First-principles data

crystal & space group & functional & result \\
\hline
monoclinic In5I5Cl & C2/m & r2SCAN+rVV10 & density of states at the Fermi level with spin-orbit coupling 0.26 per eV per atom \\
triclinic C16H16N2O5Zn & P-1 & r2SCAN+rVV10 shifted to the HSE06 gap & optical absorption edge at 1 μm⁻¹ (direct transitions only) 4.72 eV; theoretical absorption threshold measured from the band-gap energy 0.02 eV; optical absorption edge at 10 μm⁻¹ (direct transitions only) 5.36 eV; α_direct at λ = 589 nm 0.00 per μm; ideal solar cell efficiency η (thickness L = 0.5 μm, direct absorption) 0.0 % \\
tetragonal NiMnBaP2 & I-4m2 & r²SCAN & shear modulus 39.4 GPa; tensile modulus 99.1 GPa; ν 0.26; density ρ 5.35 g/cc; bulk modulus 68.0 GPa; universal anisotropy factor A_U 0.29 \\
orthorhombic IrRh2V & Cmcm & r²SCAN & R(450 nm) 72 %; R(550 nm) 72 %; R(633 nm) 69 %; R(650 nm) 69 % \\
tetragonal Al4ZnAg3Ba2 & P-4m2 & r²SCAN & real dielectric function ε_1(633 nm) -10; imaginary permittivity ε″ at 633 nm 15 \\
orthorhombic C2H2Cl2N2PbS2 & P212121 & r2SCAN+rVV10 & formation energy from the elements -0.32 eV per atom \\
monoclinic NpY2Cs3S6 & C2/m & HSE06 & theoretical E_g^dir 1.86 eV \\
orthorhombic Ti2EuNaO6 & Pmn21 & r²SCAN & E above hull 25 meV per atom; atomization energy per atom 6.11 eV per atom; density ρ 5.45 g/cc \\